SnC (space group P63mc) (started as P63mc (form 2)) was studied in PET-MAD-S 1.6 (machine-learned potential), where its energy difference ΔE with respect to the R3m phase equals -0.09 meV atom⁻¹.

Within LDA, W₂Mo₂S₇Se (space group P3m1) (+2% biaxial strain in the (0001) plane, other dimensions held) (remark: doubtful: the gap is so narrow that the bands may be inverted) is found to have a harmonic average of the effective mass of holes over crystal directions of 0.777 m_0.

Within r2SCAN, Hf3Ni2Si3 (space group Cmcm) is found to have a density of states N(E) averaged over approximately EF ± 0.4 eV of 0.457 states/eV per atom.

Ag₃AlGa₂S₃Se₃ (space group Cm) was studied in r2SCAN, where its density of states N(E) averaged over approximately EF ± 0.4 eV equals 0.457 states/eV per atom.

Within PBEsol, MgZn3O4 (space group P3m1) (-3% uniaxial strain along [0001], other dimensions held) (remark: without LO-TO splitting) is found to have a highest-frequency Γ mode without LO–TO splitting of 596 1/cm.

Hf₂Zr₃O₁₀ (space group R-3m) was studied in PBEsol (remark: doubtful: it includes the strain energy of another functional's geometry), where its heat of formation equals -3.5 eV per atom.

Ti₃Nb₂VN₆ (space group Amm2) was studied in LDA (remark: doubtful: it includes the strain energy of another functional's geometry), where its heat of formation equals -1.8 eV per atom.

Within PBEsol, Au₅Ga (space group R32) (+2% biaxial strain in the (11-20) plane) is found to have a cell length a of 5.031 Å, a lattice constant c of 14.30 Å, a ρ of 17.21 g cm⁻³, a mean nearest-neighbor separation of 2.811 Å, a minimum first-shell distance around Ga of 2.794 Å and a maximum distance from Ga to its first-shell neighbors of 2.981 Å.

In the lab, KBr (Fm-3m) shows an electron mass of 0.7 m_e (polaron, cyclotron resonance). Within r2SCAN, rock-salt KBr (space group Fm-3m) is found to have an electron effective mass m* of 0.39 m_0.

MnFeCo₂Ni₄ (space group C2/m) (-3.6% uniaxial strain along [001]) was studied in PET-OMat-S (machine-learned potential), where its V/N equals 11 Å³/atom.

Within PBE, AsGa₂Al₅N₈ (space group P-42m) (on the lattice of InGa2Al5N8) is found to have a mean nearest-neighbor separation of 1.932 Å and a mean distance d_avg of the 4 nearest atoms from the As site of 2.144 Å.

HCrSe₂ (space group Cmcm) was studied in PBEsol, where its heat of formation equals -0.3 eV per atom.